B2S3 (Cmc21), -0.5% uniaxial strain parallel to [100] by r2SCAN → static dielectric constant ε_0 8
CsAg2RhCl6 (R-3) by r2SCAN → static dielectric constant ε_0 6
CsClF6 (R-3m) by r2SCAN → static dielectric constant ε_0 8
delafossite AgAlO2 (R-3m), +1.6% biaxial strain in the (10-10) plane by PBEsol → static dielectric constant ε_0 11
Al4HfTiO10 (Amm2) by PBEsol (remark: doubtful: two programs disagree under PBEsol) → static dielectric constant ε_0 16
CdZn7S5Se3 (P3m1) by PBEsol (remark: doubtful) → static dielectric constant ε_0 10
Na2Li2SrP2 (R-3m) by r2SCAN → static dielectric constant ε_0 14
TiSiO4 (Cmmm) by r2SCAN (remark: doubtful: two programs disagree under PBEsol) → static dielectric constant ε_0 62; vs experiment: Ti0.5Si0.5O2 (alloy): static permittivity 23 (sol-gel film calcined at 600 C, 0.5 kHz to 13 MHz, approximate)
GaAl4P5 (I-4m2) by PBEsol → static dielectric constant ε_0 11
Na2KAt3 (P-3m1) by PBEsol → static dielectric constant ε_0 7
Mg5ZnS3Se3 (R3) by PBEsol → static dielectric constant ε_0 8
TaRuP (F-43m) by PBEsol → static dielectric constant ε_0 30